Computed values

At the r²SCAN level, Na$_2$AcLaSe$_4$ (P2/m) shows an average La-site bond length (6 nearest neighbors) of 3.037 angstrom. At the r²SCAN level, La$_4$PAsBiSb (P2/m) shows an average La-site bond length (6 nearest neighbors) of 3.187 angstrom.